r2SCAN gives orthorhombic La₂CuSbS₅ in Ima2 an electron band mass of 0.94 m0.